Calculated properties

Compound  Symmetry  System  Theory  Remark  Result  experiment
In2SiF6  Fm-3m  -  r²SCAN  -  flatness of the crystal's equilibrium form 1; crystal elongation from the Wulff construction 1  -
In3Se4  R-3m  -  r²SCAN+rVV10  -  energy per unit area required to peel a layer from the bulk 18.2 meV Å⁻²; exfoliation energy per unit area without the van der Waals term 3.3 meV Å⁻²  -
Pb15Zr16PoO48  P1  -  r²SCAN  -  cell volume per atom 15 Å^3/atom  -
La6As2PF6  P-31m  -  r²SCAN  -  surface energy of the most stable facet and termination 0.52 J m⁻²  -
Na4Sn2Ge3O12(01-12) slab  R-3c  -  r²SCAN  -  surface formation energy 0.9 J m⁻²  -
Ru2Ir3B3  Amm2  -  r²SCAN  -  formation energy per atom -0.2 eV/atom  -
RuPt  P4/nmm  -  r²SCAN  -  formation energy per atom 0.0 eV/atom  -
ordered In0.25Ga0.75As0.75P0.25  Pmn2_1  -  r²SCAN+rVV10  -  G-modulus 43 GPa; E-modulus 108 GPa  -
TlVCl3(11-20) slab  P6_3/mmc  -  r²SCAN+rVV10  -  surface formation energy 0.2 J m⁻²  -
Cu3AuI4  P-43m  -  r²SCAN+rVV10  -  cell volume per atom 28 Å^3/atom  -
Zn2GaPN4  I-4  -  HSE  -  theoretical Eg (direct) 4.41 eV  -
CsBa3(CN2)(N3)F4  Cmme  -  r²SCAN+rVV10  -  cell volume per atom 19 Å^3/atom  -
AlTiO3  R32  -  r²SCAN  -  maximum local magnetic moment 0.66 Bohr magnetons; net magnetization 0.25 T; energy of the lowest non-ferromagnetic order relative to the ferromagnetic state 34 meV per magnetic atom  -
Ni5Be4Si2  Immm  -  r²SCAN  -  density ρ 5.93 g/cm3; E_compound − E_competing phases 31 meV/atom; cohesion energy 4.79 eV/atom; N(EF) 0.35 per eV per atom  -
B8SbAs7  F-43m  -  r²SCAN  -  net magnetization 0.0 μ_B/atom  -
GeS  Pmmn  -  r²SCAN+rVV10  -  bulk elastic modulus 23 GPa  GeS (alpha-SnS type, Pnma): bulk modulus 40.7 GPa
KPd4Pt4Si8  P4  -  r²SCAN  -  cell volume per atom 19 Å^3/atom  -
TlCu3Al4O12  Im-3  -  r²SCAN  -  G-modulus 133 GPa; E-modulus 333 GPa  -
Ba4HfTi3O12  I4mm  -  HSE06 (on a learned potential's structures, which DFT didn't relax again where its forces were small, with any size correction from that potential's own relaxations, and in HSE06's lattice)  here with no correction for the supercell's size  Em(V_O) for 3D percolation (HSE06) 0.59 eV  -
K2Dy2Cu4Sc2S9  C2/m  -  r²SCAN  -  formation energy per atom -1.6 eV/atom  -
Fe2PdAl2B2  Cmmm  neutral Al vacancy  r²SCAN  -  change in net spin moment caused by a single vacancy 0.40 Bohr magnetons  -
Li2InGaTe4  I-4  (110) surface  r²SCAN+rVV10  -  surface formation energy 0.4 J m⁻²  -
barite-type SrBeF4  -  -  r²SCAN  -  formation energy per atom -3.9 eV/atom  -
Li4GaAl3O8  C2  -  r²SCAN  -  cell volume per atom 11 Å^3/atom  -